First-principles data

| Crystal | Space group | Case | Theory | Result |
|---|---|---|---|---|
| SrLa2Se4 | I-42d | holes | r2SCAN+SOC | peak thermoelectric power factor per relaxation time at 300 K for a thermopower magnitude of 100 μV/K or more 9.8 ×10¹⁰ W/(m K² s) |
| Ti3Ni4Bi2Sb2 | I-42m | - | HSE06+SOC | intrinsic S_aa(300 K) 636 μV K⁻¹; intrinsic S_aa(600 K) 249 μV K⁻¹; intrinsic S_aa(900 K) 100 μV K⁻¹; intrinsic c-axis thermopower at 300 K -1161 μV K⁻¹; intrinsic c-axis thermopower at 600 K -655 μV K⁻¹; intrinsic c-axis thermopower at 900 K -419 μV K⁻¹ |
| Nb2O5 | #19 | at 300 kelvin | DFT-r2SCAN | phonon frequency below which 50% of the heat is carried 52 cm⁻¹; phonon frequency below which 90% of the heat is carried 176 cm⁻¹ |
| CeOCl | #129 | - | r2SCAN+U | shortest Ce–O bond length 2.37 Å; shortest Ce–Cl bond length 3.16 Å |